Computed values

formula & symmetry & method & VRH shear modulus G [GPa] & Young's modulus (Voigt–Reuss–Hill average) [GPa] & elastic stiffness coefficient c$_{11}$ [GPa] & elastic stiffness coefficient c$_{12}$ [GPa] & elastic stiffness coefficient c$_{13}$ [GPa] & elastic stiffness coefficient c$_{33}$ [GPa] \\
\hline
BaCdSn$_2$O$_6$ & R3 & MACE-MPA-0 (machine-learned potential) & 36.75 & 97.78 & 196.5 & 91.68 & 50.33 & 125.2 \\